Calculated properties

TiO2/SnO2 superlattice (anatase structure, (001) orientation), period of 1 + 1 cation planes, relaxed to zero stress; LDA (remark: not checked against measurements); energy relative to 0.5 anatase TiO2 + 0.5 rutile SnO2 261.9 meV per formula unit